According to HSE06, a neutral yttrium-on-aluminum antisite in YSc2AlC (space group P4/mmm) (30-atom cell, from the pure elements) (remark: doubtful: it includes the strain energy of another functional's geometry) has a formation energy of 4.03 eV.
According to r²SCAN, a neutral vacant zirconium site (12-fold site) in Hf3ZrO (space group P1) (30-atom cell, from the pure elements) has a formation energy of 3.22 eV.
At the HSE06 level, a neutral platinum-on-silver antisite in HfPt6Ag (space group P4/mmm) (32-atom cell, from the pure elements) (remark: doubtful: it includes the strain energy of another functional's geometry) shows a formation energy of -0.04 eV.
At the MS-PBEl level, neutral interstitial hydrogen in V6IrAl (space group Pm-3) (32-atom cell, from the pure elements) (remark: doubtful: it includes the strain energy of another functional's geometry) shows a formation energy of -0.07 eV.
According to HSE06, a neutral vacant silver site in NaAgV2O4F4 (space group P2/c) (48-atom cell, from the pure elements) (remark: doubtful: it includes the strain energy of another functional's geometry) has a formation energy of 1.85 eV.
At the rSCAN level, a neutral selenium-on-germanium antisite (site 5 of 5) in SnGe5Se3Te3 (space group Cm) (36-atom cell, from the pure elements) (remark: doubtful: it includes the strain energy of another functional's geometry) shows a formation energy of 0.94 eV.
According to PBEsol, a neutral vacant rubidium site in RbBC4N4 (space group I41/a) (40-atom cell, from the pure elements) has a formation energy of 7.11 eV.
At the r²SCAN level, a neutral vacant calcium site in Ca2GaBi4 (space group I4/mmm) (28-atom cell, from the pure elements) shows a formation energy of 2.43 eV.
At the PET-OMat-S (machine-learned potential) level, a neutral vacant lead site in Sr3PbTe4 (space group P4/mmm) (32-atom cell, from the pure elements) shows a formation energy of 2.35 eV.
According to PBEsol, a neutral hafnium-on-gallium antisite in Hf2GaC (space group R3m) (28-atom cell, from the pure elements) has a formation energy of 1.82 eV.
At the HSE06 level, a neutral vacant tellurium site (site 2 of 2) in WMoS2SeTe (space group P3m1) (36-atom cell, from the pure elements) (remark: doubtful: it includes the strain energy of another functional's geometry) shows a formation energy of 1.51 eV.
According to HSE06, a neutral vacant calcium site in Ca2Au4AgAl3 (space group P-4m2) (30-atom cell, from the pure elements) (remark: doubtful: it includes the strain energy of another functional's geometry) has a formation energy of 3.12 eV.